DFT results

We ran PBE+U on trigonal CrTi2Cu6F18 (P-3m1) and found that its magnetic moment is 0.1 μ_B/atom.
When Co2TeO6 (P42/mnm) is calculated with PBE+U, the magnetic moment is 0.0 μ_B/atom.